First-principles data

formula & space group & functional & result \\
\hline
LiN & I4̄m2 & r²SCAN & net magnetization 0.00 μB per atom \\
Y4NiCu3Si4 & Pm & r²SCAN & net magnetization 0.00 μB per atom \\
BiTeI & P3m1 & r2SCAN+rVV10 & low-frequency dielectric constant 25.7 \\
Ba₂ZnSe₃ & Pnma & r2SCAN+rVV10 & binding energy of the lowest excitonic state corrected for screening by lattice polarisation 0.0515 eV; ground-state exciton radius with lattice screening 13.1 angstrom; phonon energy at which the cumulative ionic screening reaches 90% of its total 27 meV; relative reduction in the lowest exciton's binding energy due to phonon screening 53 %; Eb(direct exciton)/ħω(highest polar phonons) 1.87 \\
Au₂TlSb & P6̄m2 & r²SCAN & density 12.47 g/cc; energy relative to competing phases 65 meV per atom; E_coh per atom 2.90 eV per atom; density of states at the Fermi energy 0.36 per eV per atom \\
Rb2Na5CaH4 & P4/mmm & phonons alone in r2SCAN, at 300 K & r2SCAN electron mean free path at 300 K 19.8 nm \\
TlAlV₂O₈ & C2/m & r²SCAN & E_form -2.33 eV per atom \\
KSrPt2P2 & P-3m1 & r2SCAN+rVV10 & density 7.07 g/cc; energy relative to competing phases 87 meV per atom; E_coh per atom 4.60 eV per atom; density of states at the Fermi energy 0.68 per eV per atom \\